Computed values

Q: What does r²SCAN+D3(BJ) give for 1T-niobium ditelluride (#164) (-0.5% uniaxial strain along [1-100])?
A: The strain averaged over the two transverse directions is 0.121 %.

Q: What does r2SCAN meta-GGA give for tetragonal Ga2InN3 (#119) (-1.5% uniaxial strain along [001])?
A: The strain averaged over the two transverse directions is 0.569 %.

Task: estimate the r2SCAN meta-GGA result for trigonal ordered GaP0.5Sb0.5 (#156) (-0.5% uniaxial strain along [1-100]).
Answer: strain averaged over the two transverse directions 0.106 %

Task: estimate the r2SCAN meta-GGA result for tetragonal GaCuMg2Se4 (#121) (+2.4% uniaxial strain along [110]).
Answer: strain averaged over the two transverse directions -0.734 %

Task: estimate the r2SCAN meta-GGA result for trigonal ordered Mg0.5Zn0.5O (#156) (+3% uniaxial strain along [0001]).
Answer: strain averaged over the two transverse directions -0.893 %

Task: estimate the r2SCAN meta-GGA result for AlBP2 (P3m1) (-2% uniaxial strain along [11-20]).
Answer: strain averaged over the two transverse directions 0.325 %

Task: estimate the r2SCAN meta-GGA result for rhombohedral Ga2In3AsSb4 (#160) (-0.75% uniaxial strain along [0001]).
Answer: strain averaged over the two transverse directions 0.165 %

Q: What does r2SCAN meta-GGA give for corundum-type vanadium(III) oxide (#167) (+0.8% uniaxial strain along [0001])?
A: The strain averaged over the two transverse directions is -0.279 %.

Q: What does r2SCAN meta-GGA give for trigonal Sn3Ge4C (#156) (-1% uniaxial strain along [0001])?
A: The strain averaged over the two transverse directions is 0.185 %.

Task: estimate the r2SCAN meta-GGA result for trigonal TiNb2SiC4 (#156) (+2.4% uniaxial strain along [11-20]).
Answer: strain averaged over the two transverse directions -0.973 %

Task: estimate the r²SCAN+rVV10 result for trigonal Ge2As2Te5 (#164) (-0.75% uniaxial strain along [11-20]).
Answer: strain averaged over the two transverse directions 0.216 %

Q: What does r²SCAN+D3(BJ) give for trigonal ordered PtSe1.5Te0.5 (#156) (+2% uniaxial strain along [1-100])?
A: The strain averaged over the two transverse directions is -0.923 %.

Q: What does r2SCAN meta-GGA give for alpha-copper indium diselenide (-1.6% uniaxial strain along [110])?
A: The strain averaged over the two transverse directions is 0.517 %.

Q: What does r2SCAN meta-GGA give for PdNiGe (P4/nmm) (+0.5% uniaxial strain along [001])?
A: The strain averaged over the two transverse directions is -0.176 %.

Task: estimate the HSE06 hybrid DFT result for LiRhF4 (Cmmm) (+2.4% uniaxial strain along [010]).
Answer: strain averaged over the two transverse directions -0.216 %

Q: What does r2SCAN meta-GGA give for tetragonal Nb3Ta2Ti (#123) (+3% uniaxial strain along [110])?
A: The strain averaged over the two transverse directions is -1.167 %.